| formula | case | functional | remark | core-level Al 2p3/2 binding-energy shift (relative to the substrate's own line) [eV] |
|---|---|---|---|---|
| Al2O3 (amorphous, 7.2 surface F per nm²) | Al atom (bonded to 2 C and Cl, and to F of the surface) of intact adsorbed AlMe2Cl, θ = 0.90 nm⁻² | PBEsol ΔSCF on r2SCAN+rVV10 geometries | its lab check passed, but had no case like this; one small patch, and a learned potential made the glass; the surface is metastable, as it has a lower form; a bond of the surface opens | -0.99 |